Computed values

compound & system & functional & remark & cation layer 3–4 spacing change vs. bulk (layer 1 at the positive polar face) [%] & cation layer 4–5 spacing change vs. bulk (layer 1 at the positive polar face) [%] & cation layer 5–6 spacing change vs. bulk (layer 1 at the positive polar face) [%] & cation layer 6–7 spacing change vs. bulk (layer 1 at the positive polar face) [%] \\
\hline
isolated slab with 8 metal-atom layers built from bulk ferroelectric Pca21 Hf$_{0.5}$Zr$_{0.5}$O$_{2}$ in the (101) orientation & polarized along c, alternating planes of hafnium and zirconium, 3 oxygen per 37 Å² of each face exchanged for 2 fluorine apiece & r2SCAN+rVV10 & not checked against measurements; it may have no barrier to the lower form; only metastable & -3.9 & 1.1 & 4.9 & 4.0 \\